We ran optB86b-vdW on r²SCAN geometries on Fe dissolved in TiSi2 in Fddd (chemical-potential range limited by precipitation of the pure elements or by vacancies forming spontaneously, without other compounds as competing phases) (remark: the same calculation in r2SCAN missed its lab check; this route is in doubt) and found that its equilibrium activation energy for diffusion by the Ti vacancy mechanism, relative to its most stable site (Ti-rich limit) is 8.13 eV and its activation energy for Ti-vacancy-mediated diffusion at equilibrium under Si-rich conditions, referenced to the most stable site is 5.66 eV.